Simulation summary

With RPBE, we obtain for intergranular diffusion of S along the Σ5 (210)[001] symmetrical tilt boundary in fcc Ir (remark: the same calculation in r2SCAN missed its lab check) an Em of the substitutional S–Ir vacancy pair along [001] of 1.53 eV, an Em of the substitutional S–Ir vacancy pair along [1-20] of 1.78 eV, an Em^[001] (S interstitial/interstitialcy) of 1.10 eV and an Em^[1-20] (S interstitial/interstitialcy) of 1.39 eV.